Q: What does r2SCAN molecular dynamics give for a recoil event initiated on the oxygen sublattice of SiO2 (α-quartz structure, bonded to 2 Si, 180-atom cell at 0 K, kicked about 3° off [11-20], 22° from pointing at a bonded neighbour, on a line that passes 0.3 Å from the O atom 4.9 Å ahead, one trajectory after a recoil of 39.1 eV)?
A: The PKA displacement at t = 27.45 fs is 2.84 Å, the PKA displacement at t = 41.8 fs is 3.83 Å, the PKA displacement at t = 63.34 fs is 4.38 Å, the PKA displacement at t = 93.04 fs is 4.31 Å, the PKA displacement at t = 138.47 fs is 4.39 Å and the PKA displacement at t = 207.78 fs is 4.88 Å.

Task: estimate the r2SCAN molecular dynamics result for a recoil event initiated on the oxygen sublattice of Al2O3 (corundum structure, bonded to 4 Al, 190-atom cell at 0 K, kicked about 3° off [-1010], 48° from pointing at a bonded neighbour, on a line that passes 0.1 Å from the O atom 2.5 Å ahead, one trajectory after a recoil of 22.6 eV).
Answer: PKA displacement at t = 313.73 fs 2.31 Å

Task: estimate the r2SCAN molecular dynamics result for a recoil event initiated on the silicon sublattice of Si3N4 (β-Si3N4 structure, bonded to 4 N, 182-atom cell at 0 K, kicked about 3° off [11-20], 25° from pointing at a bonded neighbour, on a line that passes 0.7 Å from the N atom 1.6 Å ahead, one trajectory after a recoil of 39.1 eV).
Answer: PKA displacement at t = 3.43 fs 0.54 Å, PKA displacement at t = 4.84 fs 0.74 Å, PKA displacement at t = 7.18 fs 0.99 Å, PKA displacement at t = 11.37 fs 1.34 Å, PKA displacement at t = 16.87 fs 1.75 Å and PKA displacement at t = 24.65 fs 2.21 Å

Task: estimate the r2SCAN molecular dynamics result for a recoil event initiated on the carbon sublattice of C (Fd-3m, #227) (bonded to 4 C, 184-atom cell at 0 K, kicked along [0.69 1 -0.38], 54° from pointing at a bonded neighbour, on a line that passes 0.8 Å from the C atom 4.3 Å ahead, one trajectory after a recoil of 46.9 eV).
Answer: PKA displacement at t = 24.5 fs 3.42 Å, PKA displacement at t = 37.18 fs 3.79 Å, PKA displacement at t = 54.44 fs 4.01 Å, PKA displacement at t = 81.93 fs 3.66 Å, PKA displacement at t = 122.04 fs 3.95 Å and PKA displacement at t = 181.55 fs 3.73 Å

Task: estimate the r2SCAN molecular dynamics result for a recoil event initiated on the germanium sublattice of SiGe (F-43m, #216) (bonded to 4 Si, 144-atom cell at 0 K, kicked along [1 0.08 0.09], 55° from pointing at a bonded neighbour, on a line that passes 1.4 Å from the Si atom 4.4 Å ahead, one trajectory after a recoil of 20.6 eV).
Answer: PKA displacement at t = 667.76 fs 5.59 Å

Q: What does r2SCAN molecular dynamics give for a recoiling C atom in SiC (P63mc) (4H polytype, on one of the polytype's inequivalent sites, bonded to 4 Si, 192-atom cell at 0 K, kicked along [0.59 -1 0.41 -0.04], 34° from pointing at a bonded neighbour, on a line that passes 0.4 Å from the C atom 3.0 Å ahead, one trajectory after a recoil of 29.7 eV)?
A: The PKA displacement at t = 272.57 fs is 4.18 Å.

Task: estimate the r2SCAN molecular dynamics result for a recoil event initiated on the arsenic sublattice of GaAs (F-43m, #216) (bonded to 4 Ga, 144-atom cell at 0 K, kicked along [1 0.08 0.09], 55° from pointing at a bonded neighbour, on a line that passes 1.5 Å from the Ga atom 4.5 Å ahead, one trajectory after a recoil of 14.3 eV).
Answer: PKA displacement at t = 60.51 fs 2.73 Å, PKA displacement at t = 91.61 fs 3.29 Å, PKA displacement at t = 136.28 fs 3.59 Å, PKA displacement at t = 203.78 fs 3.85 Å, PKA displacement at t = 301.28 fs 4.19 Å and PKA displacement at t = 451.28 fs 4.62 Å

Q: What does r2SCAN molecular dynamics give for a recoil event initiated on the silicon sublattice of Si (Fd-3m, #227) (bonded to 4 Si, 144-atom cell at 0 K, kicked along [0.33 0.32 1], 30° from pointing at a bonded neighbour, on a line that passes 1.2 Å from the Si atom 2.0 Å ahead, one trajectory after a recoil of 24.8 eV)?
A: The PKA displacement at t = 3.47 fs is 0.45 Å, the PKA displacement at t = 5.28 fs is 0.67 Å, the PKA displacement at t = 7.2 fs is 0.89 Å, the PKA displacement at t = 11.67 fs is 1.32 Å, the PKA displacement at t = 16.75 fs is 1.72 Å and the PKA displacement at t = 24.58 fs is 2.35 Å.

Q: What does r2SCAN molecular dynamics give for a recoil event initiated on the oxygen sublattice of MgO (Fm-3m, #225) (bonded to 6 Mg, 184-atom cell at 0 K, kicked along [0.2 -0.44 1], 26° from pointing at a bonded neighbour, on a line that passes 0.8 Å from the Mg atom 4.6 Å ahead, one trajectory after a recoil of 42.8 eV)?
A: The PKA displacement at t = 2.48 fs is 0.56 Å, the PKA displacement at t = 3.98 fs is 0.88 Å, the PKA displacement at t = 5.54 fs is 1.17 Å, the PKA displacement at t = 8.63 fs is 1.61 Å, the PKA displacement at t = 12.36 fs is 2.07 Å and the PKA displacement at t = 18.88 fs is 2.77 Å.

Q: What does r2SCAN molecular dynamics give for a recoil event initiated on the oxygen sublattice of Si2N2O (sinoite structure, axes c < b < a, bonded to 2 Si, 200-atom cell at 0 K, kicked about 3° off [0-10], 100° from pointing at a bonded neighbour, one trajectory after a recoil of 13.1 eV)?
A: The PKA displacement at t = 2.68 fs is 0.34 Å, the PKA displacement at t = 4.48 fs is 0.55 Å, the PKA displacement at t = 6.29 fs is 0.76 Å, the PKA displacement at t = 8.17 fs is 0.97 Å, the PKA displacement at t = 12.26 fs is 1.36 Å and the PKA displacement at t = 18.45 fs is 1.82 Å.

Task: estimate the r2SCAN molecular dynamics result for a recoiling N atom in AlN (P63mc) (wurtzite structure, bonded to 4 Al, 192-atom cell at 0 K, kicked along [-0.79 -0.21 1 -0.34], 40° from pointing at a bonded neighbour, on a line that passes 1.2 Å from the Al atom 1.5 Å ahead, one trajectory after a recoil of 29.7 eV).
Answer: PKA displacement at t = 294.86 fs 2.83 Å

Q: What does r2SCAN molecular dynamics give for a recoil event initiated on the oxygen sublattice of HfO2 (monoclinic baddeleyite structure, axes a < b < c, β = 99°, bonded to 4 Hf, 192-atom cell at 0 K, kicked about 3° off the line of one of its bonds, towards that neighbour, 3° from pointing at a bonded neighbour, 53° from the c axis, on a line that passes 0.1 Å from the Hf atom 2.1 Å ahead, one trajectory after a recoil of 35.7 eV) (remark: the pseudopotentials are a few % off in the closest collision)?
A: The PKA displacement at t = 27.86 fs is 2.10 Å, the PKA displacement at t = 41.82 fs is 3.41 Å, the PKA displacement at t = 62.64 fs is 4.46 Å, the PKA displacement at t = 93.02 fs is 4.27 Å, the PKA displacement at t = 140.23 fs is 4.23 Å and the PKA displacement at t = 207.71 fs is 4.37 Å.

Q: What does r2SCAN molecular dynamics give for a recoil event initiated on the germanium sublattice of Ge (Fd-3m, #227) (bonded to 4 Ge, 144-atom cell at 0 K, kicked about 3° off [110], 37° from pointing at a bonded neighbour, on a line that passes 0.2 Å from the Ge atom 4.0 Å ahead, one trajectory after a recoil of 32.6 eV)?
A: The PKA displacement at t = 6.09 fs is 0.56 Å, the PKA displacement at t = 8.6 fs is 0.78 Å, the PKA displacement at t = 12.54 fs is 1.12 Å, the PKA displacement at t = 18.22 fs is 1.56 Å, the PKA displacement at t = 27.14 fs is 2.20 Å and the PKA displacement at t = 39.27 fs is 2.90 Å.